LDA (VWN) run on B2 CoFe in Pm-3m finished: density of states within about 0.2 eV of the Fermi energy = 0.917 states/eV per atom, avg. Fermi velocity vF = 3.305 10⁵ m/s, near-EF spin polarization = -64.90 %, highest spin magnetic moment among all atomic sites = 2.671 μB; vs measured: ordered moment 2.9 μB (for Fe)
DFT-PBEsol run on Ag2Mg3Li3 in Amm2, +2% biaxial strain parallel to (001) finished: density of states within about 0.2 eV of the Fermi energy = 0.361 states/eV per atom, strain energy = 3.230 meV per atom, mean in-plane stress σ∥ (positive = tensile) = 1.522 GPa
AM05 run on Ni2CuFe4 in R-3m finished: density of states within about 0.2 eV of the Fermi energy = 1.167 states/eV per atom, near-EF spin polarization = -70.85 %, highest spin magnetic moment among all atomic sites = 2.713 μB
RPBE run on In2Ag in I4/mmm finished: density of states within about 0.2 eV of the Fermi energy = 0.444 states/eV per atom, avg. Fermi velocity vF = 10.84 10⁵ m/s
DFT-PBEsol run on hexagonal close-packed Zr, under uniaxial strain of -1% in the [11-20] direction finished: density of states within about 0.2 eV of the Fermi energy = 1.035 states/eV per atom, avg. Fermi velocity vF = 3.359 10⁵ m/s, strain energy = 0.610 meV per atom, tension-positive uniaxial stress = -0.925 GPa
WC run on CrGa4 in Immm, on the lattice of MoGa4 finished: density of states within about 0.2 eV of the Fermi energy = 0.568 states/eV per atom, near-EF spin polarization = 10.65 %, highest spin magnetic moment among all atomic sites = 3.297 μB
WC run on Hf4CN2 in I-4m2, under uniaxial strain of -1.5% in the [110] direction finished: density of states within about 0.2 eV of the Fermi energy = 0.559 states/eV per atom
DFT-r2SCAN run on Ca3Hg2 in P4/mbm finished: density of states within about 0.2 eV of the Fermi energy = 0.754 states/eV per atom
TPSS run on 1T-PdSe2 finished: density of states within about 0.2 eV of the Fermi energy = 0.414 states/eV per atom, avg. Fermi velocity vF = 5.203 10⁵ m/s
DFT-r2SCAN run on Ni3CoGe4 in Pm, -3.6% biaxial strain parallel to (001) finished: density of states within about 0.2 eV of the Fermi energy = 0.312 states/eV per atom
DFT-PBE run on Ni3PtSiGe3 in Pm, -3% biaxial strain parallel to (001) finished: density of states within about 0.2 eV of the Fermi energy = 0.347 states/eV per atom, strain energy = 19.70 meV per atom, mean in-plane stress σ∥ (positive = tensile) = -7.143 GPa
PW91 run on Sc4Ir2InAl in Pmmm finished: density of states within about 0.2 eV of the Fermi energy = 0.562 states/eV per atom
RPBE run on infinite-layer CuCaO2 finished: density of states within about 0.2 eV of the Fermi energy = 0.181 states/eV per atom, avg. Fermi velocity vF = 6.572 10⁵ m/s
DFT-r2SCAN run on PdNbGe in P4/nmm finished: density of states within about 0.2 eV of the Fermi energy = 0.656 states/eV per atom
DFT-PBE run on Co2MoTa in Cmmm, +3.6% shear, axes [001] and [100] (remark: doubtful: the k-mesh, or the interpolation on it, may be too coarse) finished: density of states within about 0.2 eV of the Fermi energy = 0.969 states/eV per atom, avg. Fermi velocity vF = 3.765 10⁵ m/s
rev-vdW-DF2 run on Cd3SnSe3Te in P4mm finished: density of states within about 0.2 eV of the Fermi energy = 0.193 states/eV per atom
LDA (VWN) run on CuZn in Pm-3m, on the lattice of AuZn finished: density of states within about 0.2 eV of the Fermi energy = 0.279 states/eV per atom, avg. Fermi velocity vF = 13.23 10⁵ m/s
DFT (LDA) run on RbO in F-43m finished: density of states within about 0.2 eV of the Fermi energy = 3.776 states/eV per atom, avg. Fermi velocity vF = 0.906 10⁵ m/s, energy difference ΔE with respect to the P-62m phase = 832.5 meV per atom
rev-vdW-DF2 run on WMo2 in Fmmm, +1% biaxial strain in the (100) plane finished: density of states within about 0.2 eV of the Fermi energy = 0.556 states/eV per atom, avg. Fermi velocity vF = 7.604 10⁵ m/s, strain energy = 5.277 meV per atom, mean in-plane stress σ∥ (positive = tensile) = 5.301 GPa
DFT-r2SCAN run on T′-La2CuO4 in I4/mmm, at 2 GPa (remark: doubtful) finished: density of states within about 0.2 eV of the Fermi energy = 0.107 states/eV per atom
DFT-r2SCAN run on SnSi2CGe2 in P3m1 finished: density of states within about 0.2 eV of the Fermi energy = 0.248 states/eV per atom
DFT-PBE run on In2CuSn in C2/m, at 2 GPa finished: density of states within about 0.2 eV of the Fermi energy = 0.381 states/eV per atom, avg. Fermi velocity vF = 11.26 10⁵ m/s
DFT (LDA) run on Ge, 2D slab (remark: doubtful) finished: density of states within about 0.2 eV of the Fermi energy = 0.153 states/eV per atom
DFT (LDA) run on Sn3CGe2 in P3m1 finished: density of states within about 0.2 eV of the Fermi energy = 0.116 states/eV per atom